With hybrid DFT (HSE06), we obtain for orthorhombic KCaBi (Pnma, no. 62) a calculated direct gap E_g^dir of 1.51 eV.